Ca$_2$AuZn$_3$ [Cm]
functional: r2SCAN
resistivity at 300 K: 28.5 μΩ cm

PbHg$_4$Te$_5$ [Imm2]
functional: evGW0@r2SCAN
calculated band gap: 0.99 eV

FePdCu$_2$ [P4mm], uniaxial strain ∥ [100]: +2%, transverse dimensions constant
functional: WC
net magnetic moment: 0.78 μB per atom

CoPt$_8$ [I4/mmm]
functional: EAM (force field)
volume: 14.6 Å³ per atom

TaNb$_2$Rh$_3$ [P4/mmm]
functional: PBEsol
bulk modulus: 248 GPa

TaRu$_2$Si [P4/mmm]
functional: LDA
bulk modulus: 292 GPa

AgCuZnGeTe$_4$ [I$\bar{4}$], +0.75% biaxial strain parallel to (001)
functional: HSE06
remark: doubtful
calculated band gap: 0.41 eV

ZnPb$_2$S$_3$ [Immm]
functional: TASK
remark: doubtful
hole mass (harmonic mean over directions): 0.315 m_e

Ag$_2$GaO$_4$ [I4$_1$/a]
functional: r2SCAN
formation energy: -0.63 eV per atom

Co$_2$NiAl [P4/mmm], pressurized to 12 GPa
functional: PBEsol
volume: 10.4 Å³ per atom

TaRuAl [I4mm]
functional: PBEsol
resistivity times mean free path, ρλ (mean over directions): 22.78 10⁻¹⁶ Ω m²
resistivity times mean free path, ρλ (in the basal plane): 24.71 10⁻¹⁶ Ω m²
resistivity times mean free path, ρλ (along c): 19.69 10⁻¹⁶ Ω m²
Poisson's ratio (Hill average): 0.294
longitudinal speed of sound in a polycrystal: 5.404 km/s
transverse speed of sound in a polycrystal: 2.921 km/s

Ta$_2$NbWGe$_2$Si$_6$ [I4mm]
functional: BEEF-vdW
density of states within about 0.4 eV of the Fermi level: 0.277 states/eV per atom